{"formula": "model native oxide of Cu: Cu2O(100), bridging OH coverage 5.6 per nm²", "case": "tetrakis(dimethylamido)hafnium adsorbed on a full inhibitor layer of ethanol (bound by EtOH + OH* → C2H5O* + H2O; 5.6 per nm²), surface cell area 1.43 nm²", "xc": "HSE06-D3(BJ)//r²SCAN+rVV10", "remark": "not checked against measurements", "E_ads of the molecule (negative = bound) [eV]": -0.65}